compound, symmetry, system, method, remark, result
Nb3Ge2(1 0 0) slab, "P4/mbm, tetragonal", 13.6 Å thick film, HSE06, doubtful: it includes the strain energy of another functional's geometry, surface energy 2.31 J/m2
Ca3Au4Ge2(1 1 0) slab, "C2/m, monoclinic", 8.2 Å thick film, optB88-vdW, -, density of states within about 0.2 eV of the Fermi level 0.416 states/eV per atom
MgAg8Sn2(1 1 0) slab, "C2/m, monoclinic", 3.9 Å thick film, HSE12s, doubtful: it includes the strain energy of another functional's geometry, surface energy 0.82 J/m2
MoWRu4Ni4, "Amm2, orthorhombic", -, HSE06, -, calculated band gap 0.00 eV